Calculated properties

## indium phosphide (InP), Si interstitial (Si_i), in the growth that favours it most, with chemical potentials relative to the elements of 0 eV for Si
r2SCAN+rVV10 with HSE06 band edges results
remark: a lower state may be missing; the defect may not keep this charge in a larger cell; not checked against measurements
defect formation energy at the valence band maximum (q = -1): 6.15 eV

## β-Si3N4(0001) with 6.0 × 10¹⁴ cm⁻² OH and 6.0 × 10¹⁴ cm⁻² NH, reaction Ru(tmm)(CO)3 → Ru(tmm)(CO)2* + CO (Ru(tmm)(CO)3 = tricarbonyl(trimethylenemethane)ruthenium), 1.50 nm² cell, gas at 10 Pa
transition-state theory on r2SCAN+rVV10 results
remark: not checked against measurements; the slab has a lower form; with estimated vibrations
Arrhenius activation energy for desorption of the gaseous product at 250 °C: 0.19 eV
log10 of the pre-exponential factor for product desorption in s⁻¹ at 250 °C: 13.5
common logarithm of k_des in s⁻¹ for the volatile product at 250 °C: 11.7